Computed values

Task: estimate the RPBE//rev-vdW-DF2 result for HCOOH* dissociation to COOH* + H* on PF3/Ru(0001) with 2.9 PF3 species/nm² (surface cell area 1.02 nm²) (remark: not checked against measurements).
Answer: Δ_rE for separately adsorbed species -0.40 eV

Task: estimate the r²SCAN+rVV10 result for the reaction I* + H* → HI(g) (recombinative desorption) at facing atoms of two dimer rows (Ge-I and Sn-H) on Ge(001)-(2×1) with all other surface sites capped by H (2.56 nm² surface cell) (remark: not checked against measurements).
Answer: reaction energy to the adsorbed products, before desorption 2.05 eV

Task: estimate the r²SCAN+rVV10//rev-vdW-DF2 result for the reaction CH3CH2CH* → CH3CH2C* + H* on Ir(100) (remark: not checked against measurements).
Answer: Δ_rE for separately adsorbed species -0.96 eV

Task: estimate the optB88-vdW//rev-vdW-DF2 result for CH3CH(CH2)NH2* → CH2CH(CH2)NH2* + H* on the Al-terminated NiAl(100) surface (remark: not checked against measurements).
Answer: Δ_rE for separately adsorbed species -0.43 eV

Q: What does HSE06-D3(BJ)//r²SCAN+rVV10 with a CCSD(T) cluster correction give for the reaction O-H* + O-Sn(NMe2)3* → (O)2Sn(NMe2)2* + HNMe2 (later ligand exchange; following O-H* + Sn(NMe2)4 → O-Sn(NMe2)3* + HNMe2; the grafted Sn is bonded to one O of the surface) on OH/H-terminated Si(100)-(2×1) (one of each per dimer, all OH on the same side of the dimer row) (1.18 nm² supercell) (remark: not checked against measurements; may be largely strain)?
A: The reaction energy to the separated products is 0.27 eV, the reaction energy to the adsorbed products, before desorption is -0.27 eV and the desorption energy of the gaseous byproduct is 0.53 eV.

Q: What does r²SCAN+rVV10 give for the etch step (*O)3Si(NH2) + HCl(g) → (*O)2SiCl(NH2) + *OH (HCl breaking the Si-O back bond) on low-cristobalite SiO2(101) with 4.9 NH2 per square nanometre (1.63 nm² surface cell) (remark: not checked against measurements; the surface is metastable, as it has a lower form)?
A: The E_rxn (product minus isolated reactants) is 0.73 eV and the reaction energy ΔE at the best site identified (product minus isolated reactants) is 0.09 eV.

Q: What does r²SCAN+rVV10//rev-vdW-DF2 give for the reaction Rh(acac)(CO)2* → Rh(CO)2* + acac* on Rh(100) (acac: acetylacetonate) (remark: this method puts whole depositions too far uphill)?
A: The Δ_rE for separately adsorbed species is 0.22 eV.

Q: What does r²SCAN+rVV10//rev-vdW-DF2 give for the reaction Ti(N(CH3)2)3(Cp)* → Ti(CH3NCH2)(N(CH3)2)2(Cp)* + H* on Si/Ti-terminated C54-TiSi2(131) (axes a < b < c) (remark: this method puts whole depositions too far uphill; an adsorbate's ring lies on the surface, and has nearly left its metal; a bond is so stretched that an adsorbate may be little more than its pieces)?
A: The Δ_rE for separately adsorbed species is -0.50 eV.

Task: estimate the RPBE//r²SCAN+rVV10 result for the etch step (*Ge)SiCl3 + Cl(g) → *Ge• + SiCl4(g) (Cl• breaking the last Si-Ge back bond, from the Si side; once the site has reacted with 2 Cl2) on Si0.5Ge0.5(100) 2×1 with a single Cl bonded to each dimer atom (at a site where one Si atom starts bonded to Cl at 2.07, Cl at 2.07, Cl at 2.09, Cl at 2.68, Ge at 2.55 Å, 1.22 nm² cell) (remark: not checked against measurements; includes the strain of a crowded layer; one random arrangement of the alloy; other bonds change too; without the halogen atom's spin-orbit coupling).
Answer: ΔE (separated reactants → separated products) -5.86 eV and reaction energy with products still adsorbed, relative to the separated reactants -5.67 eV

Task: estimate the RPBE//rev-vdW-DF2 result for the reaction Si2H6* → SiH3SiH2* + H* on Si-terminated tetragonal MoSi2(112) precovered with 7.3 O per nm² (1.24 nm² cell) (remark: not checked against measurements; the surface itself rearranges; the layer rearranges into a lower form than its reference; may include a further rebuilding of the surface).
Answer: Δ_rE for separately adsorbed species -0.30 eV

Task: estimate the rev-vdW-DF2 on r²SCAN+rVV10 geometries result for the reaction Si-O + HBr → Si-Br + H-O of one molecule with one Si-O bond in vitreous HfSiO4 (lowest located in a site search for this bond type) (remark: the same calculation in r2SCAN+rVV10 missed its lab check on reaction energies; a learned potential made the glass; the search is unsure in glasses with a metal; the attacked bond doesn't fully break).
Answer: E(product) − E(empty glass) − E(free molecule) -0.31 eV

Q: What does rev-vdW-DF2//r²SCAN+rVV10 give for the reaction O-H* + WF6 → O-WF5* + HF (first ligand exchange) on AlN(10-10) fully covered by OH on the top Al sites and H on the top N sites, one per site (0.93 nm² surface cell) (remark: not checked against measurements)?
A: The energy of the separated products relative to the separated reactants is -0.36 eV, the energy change from separated reactants to products still adsorbed on the surface is -1.02 eV and the desorption energy E_des (gaseous product) is 0.66 eV.

Task: estimate the optB88-vdW//rev-vdW-DF2 result for Mo(NH2)Br3* + H* → Mo(NH2)Br2* + HBr* on the Mo/N-terminated β-Mo2N(001) surface (remark: this method puts whole depositions too far uphill).
Answer: Δ_rE for separately adsorbed species 2.14 eV

Q: What does PBE0-D3(BJ) on r²SCAN+rVV10 geometries give for the reaction Si-O + HCl → Si-Cl + H-O of one molecule with one Si-O bond in amorphous Si28B6P4O75 (BPSG, 3 B : 2 P : 14 Si) (site selected as typical, Si–O distance 1.61 Å, first shell of 4 O for the attacked Si and 2 Si for the leaving O, Si–O–Si = 150°) (remark: the same calculation in r2SCAN+rVV10 missed its lab check on reaction energies; the glass is a bond-switching model)?
A: The E(product) − E(empty glass) − E(free molecule) is 0.93 eV.

Task: estimate the rev-vdW-DF2 result for the elementary step Si3H8* → SiH3SiHSiH3* + H* on the Si termination of TaSi2(10-12) at 6.5 nm⁻² I precoverage (surface cell area 1.53 nm²) (remark: not checked against measurements; the surface itself rearranges; an adsorbed state may be short-lived; it may split as it lands; the layer rearranges into a higher form than its reference, and a lower one may exist; an adsorbate has partly split; the search may have missed a lower arrangement of the layer).
Answer: Δ_rE for separately adsorbed species 0.74 eV

Q: What does r²SCAN+rVV10//rev-vdW-DF2 give for the reaction Al(CH3CH(CH2)CH3)3* → Al(CH3CH(CH2)CH3)2* + CH3CH(CH2)CH3* on Al/Cu-terminated θ-CuAl2(101) (remark: this method puts whole depositions too far uphill)?
A: The Δ_rE for separately adsorbed species is -0.83 eV.